formula	symmetry	case	method	result
monoclinic WO3	P2_1/c, monoclinic	interstitial P	r2SCAN	P–O nearest-neighbour bond length for charge +5 1.51 Å; P–O nearest-neighbour bond length for charge +3 1.65 Å
ferroelectric LiNbO3	-	P substitutional on Li	DD-RSH-CAM	P–O nearest-neighbour bond length for charge 0 1.64 Å; off-center distance of the P dopant, charge state 0 1.03 Å